Computed values

DD-PBE0 predicts that interstitial H in amorphous InGaZnO4 (cooled at 3 K/ps) (168-atom sample no. 1) (remark: a learned potential made the glass; not checked against measurements) has a transition level below conduction band (+1/-1, between each charge's most stable site, counting only the hydride at -1) of -0.54 eV and a transition level below conduction band (+1/-1, between each charge's most stable site) of -0.27 eV.